Computed values

ordered Si0.5Ge0.5 in R3m, rhombohedral, in the SiSn lattice | GGA-PBE (remark: doubtful) | electronic DOS in a window of about ±0.2 eV centered on the Fermi energy 0.049 states/eV per atom
Ti8C5 in R-3m, rhombohedral | r²SCAN | volume 12 Å³/atom
Ag5NiSn2 in Pmm2, orthorhombic | GGA-PBEsol | longest Ag–neighbour distance in the first coordination sphere 3.048 Å
CoNi in Pm-3m, cubic | r²SCAN (remark: doubtful: it includes the strain energy of another functional's geometry) | E_f 0.1 eV/atom